DFT results

F substituting for S in an isolated 2H-WS$_2$ monolayer biaxially stretched by 2% / rev-vdW-DF2 (remark: not checked against measurements) / neutral-defect formation energy versus F$_2$(g) and α-S: 0.02 eV
neighbouring Fe_W + O_Se defect pair in a free-standing 2H-WSe$_2$ monolayer / r2SCAN+rVV10 (remark: a lower bound, as the guest's own compounds aren't counted; not checked against measurements) / formation energy of the neutral defect in the W-rich limit, with Fe and O chemical potentials taken from bcc Fe and gaseous O$_2$: -0.06 eV / formation energy of the neutral defect in the Se-rich limit, with Fe and O chemical potentials taken from bcc Fe and gaseous O$_2$: -0.87 eV